DFT results

MACE-MPA-0 (machine-learned potential) gives AgSb3O6 (P2/m) a lowest zone-center optical phonon frequency (negative if imaginary) of -189.1 cm⁻¹.
PET-OMAD-S (machine-learned potential) predicts that MgCdHg2S4 (I-42m) has a lowest zone-center optical phonon frequency (negative if imaginary) of 27.65 cm⁻¹.